Calculated properties

| crystal | space group | case | method | result |
|---|---|---|---|---|
| CaMgO2 | Pmmn | +2.4% biaxial strain in the (001) plane | DFT (r2SCAN) | lowest Γ-point phonon frequency excluding acoustic modes (imaginary reported as negative) -94.77 cm-1; average high-frequency dielectric constant 3.381; directionally averaged long-wavelength refractive index 1.839 |
| HfPdZn2 | P4/mmm | - | rev-vdW-DF2 | lowest Γ-point phonon frequency excluding acoustic modes (imaginary reported as negative) 75.32 cm-1 |